r2SCAN+D3(BJ)-ATM gives a two-dimensional (2D) nanosheet of 2H-GaS (2 layers thick) (remark: doubtful) a hole mass (harmonic mean over directions) of 4.491 m_e. LDA predicts that Be₃MgO₄ (space group P3m1) has a hole mass (harmonic mean over directions) of 1.676 m_e. PBE gives In4Si3GeO14 (space group R-3m) a hole mass (harmonic mean over directions) of 3.297 m_e, a shear modulus (Hill average) of 85.97 GPa, a Young's modulus (Hill average) of 227.1 GPa, a highest zone-centre vibration of the computed cell of 817.0 cm⁻¹, a Poisson's ratio (Hill average) of 0.321 and a longitudinal speed of sound in a polycrystal of 7.223 km/s. PBE predicts that Ge₂O₆Zr (space group C222) (remark: doubtful) has a hole mass (harmonic mean over directions) of 2.857 m_e. r2SCAN predicts that Si2GeS6 (space group C2) (remark: doubtful) has a hole mass (harmonic mean over directions) of 2.804 m_e. r2SCAN+D3(BJ) predicts that a sheet of NbMoReS6 (space group Cm) (2 layers) has a hole mass (harmonic mean over directions) of 1.430 m_e. PBE+D3(BJ) gives a two-dimensional (2D) nanosheet of Cd₂Cl₆Mg (space group P-31m) (3 layers thick) (remark: doubtful) a hole mass (harmonic mean over directions) of 1.347 m_e. r2SCAN+D3(BJ) predicts that SSeW (space group P3m1) has a hole mass (harmonic mean over directions) of 0.973 m_e. PBE gives S₄SeZn₅ (space group R3m) a hole mass (harmonic mean over directions) of 0.387 m_e. rev-vdW-DF2 gives Al₃GaInSb₅ (space group Cm) a hole mass (harmonic mean over directions) of 0.085 m_e and an energy of mixing from Ga2Al3Sb5 and In2Al3Sb5 in the Imm2 structure of 1.869 meV/atom. PBE predicts that a two-dimensional (2D) nanosheet of AlInSe₂ has a hole mass (harmonic mean over directions) of 2.867 m_e. rev-vdW-DF2 gives a two-dimensional (2D) nanosheet of SSeZr (space group P3m1) (2 layers thick) a hole mass (harmonic mean over directions) of 0.208 m_e. PBE+D3(BJ) predicts that a two-dimensional (2D) nanosheet of CrSiTe₃ (space group R-3) (2 layers thick) has a hole mass (harmonic mean over directions) of 0.291 m_e and a largest spin moment on one atom of 2.825 μB. PBE+D3(BJ) predicts that a two-dimensional (2D) nanosheet of BiSbTe₃ (space group R3m) (3 layers thick) has a hole mass (harmonic mean over directions) of 0.334 m_e. PBE predicts that a sheet of Sb2Te3 (remark: doubtful) has a hole mass (harmonic mean over directions) of 1.027 m_e. PBEsol+U predicts that GaO₆Sr₂V (space group Fm-3m) (remark: doubtful) has a hole mass (harmonic mean over directions) of 1.082 m_e. r2SCAN gives Al₂As₃In₄P₃ (space group Cm) a hole mass (harmonic mean over directions) of 0.192 m_e. GLLB-SC gives Hf₄Se₁₀Zr (space group C2/m) a hole mass (harmonic mean over directions) of 0.350 m_e. PBE gives a two-dimensional (2D) nanosheet of PtS₂Se₂Sn a hole mass (harmonic mean over directions) of 0.379 m_e. PBE gives CdLiNaO₄Si (space group Pmm2) (remark: doubtful) a hole mass (harmonic mean over directions) of 1.418 m_e. LDA predicts that a sheet of 3R-WS2 (space group R3m) (2 layers) has a hole mass (harmonic mean over directions) of 0.782 m_e. r2SCAN+rVV10 predicts that a two-dimensional (2D) nanosheet of O₅S₃W₄ (space group Cm) (1-layer) has a hole mass (harmonic mean over directions) of 1.141 m_e. PBE predicts that Cl₃CsGe (space group P2₁/m) has a hole mass (harmonic mean over directions) of 2.443 m_e. PBE+U gives O₈Si₂SnTi (space group Pm) a hole mass (harmonic mean over directions) of 1.610 m_e and an energy of mixing from SnSiO4 and TiSiO4 in the Pmn21 structure of 4.473 meV/atom.